Simulation summary

optB88-vdW gives tantalum tetratelluride (TaTe₄) (space group P4/mcc) (+1.6% [001] uniaxial strain, lateral dimensions fixed) (remark: without LO-TO splitting) a top zone-centre optical mode of 169 cm^-1. HSE06 predicts that TiRhAs (space group P-62m) (remark: without LO-TO splitting) has a top zone-centre optical mode of 284 cm^-1. MACE-MPA-0 (machine-learned potential) predicts that Pb₂ZnSeS₂ (space group C2/c) (cell parameters taken from Pb₂SnSeS₂) (remark: without LO-TO splitting) has a top zone-centre optical mode of 229 cm^-1. PBEsol gives NaSrRhF₆ (space group P312) (remark: without LO-TO splitting) a top zone-centre optical mode of 534 cm^-1. HSE12 predicts that Ti₂Sn (space group P6₃/mmc) (ε_biax = +3% in the (0001) plane, all other strains zero) (remark: without LO-TO splitting) has a top zone-centre optical mode of 296 cm^-1. HSE06 gives Hf₂CdC (space group R-3m) (remark: without LO-TO splitting) a top zone-centre optical mode of 607 cm^-1. LDA gives Te₂Se (space group P6₃mc) (under an applied pressure of 1.5 GPa) (remark: without LO-TO splitting) a top zone-centre optical mode of 205 cm^-1. SevenNet-l3i5 (machine-learned potential) predicts that Mg6La4CdAg (space group Fmm2) (remark: without LO-TO splitting) has a top zone-centre optical mode of 211 cm^-1. HISS gives β-WB (space group Cmcm) (-1.2% uniaxial strain along [010]) (remark: without LO-TO splitting) a top zone-centre optical mode of 680 cm^-1. PBEsol gives In₂Al₄N₅P (space group P3m1) (cell parameters taken from Ga₂Al₄N₅P) (remark: without LO-TO splitting) a top zone-centre optical mode of 871 cm^-1. MACE-MPA-0 (machine-learned potential) predicts that LaAu4In (space group F-43m) (on the lattice of LaCu4In) (remark: without LO-TO splitting) has a top zone-centre optical mode of 317 cm^-1. r2SCAN gives Mg₃Hf₂TiIr₃Ga₃ (space group Imm2) (biaxially strained by +1.2% in the (001) plane) (remark: without LO-TO splitting) a top zone-centre optical mode of 357 cm^-1. PBEsol gives Zr₈Ni₃Ge (space group P422) (cell parameters taken from Zr₈Si₃Ge) (remark: without LO-TO splitting) a top zone-centre optical mode of 217 cm^-1. PBEsol predicts that RbK₂ScCl₆ (space group R-3) (+1.5% uniaxial strain parallel to [11-20]) (remark: without LO-TO splitting) has a top zone-centre optical mode of 283 cm^-1. r2SCAN gives Zn₂GaNO₂ (space group Cmc2₁) (remark: without LO-TO splitting) a top zone-centre optical mode of 721 cm^-1. HSE06 gives ZrAuAl (space group P6₃mc) (remark: without LO-TO splitting) a top zone-centre optical mode of 317 cm^-1.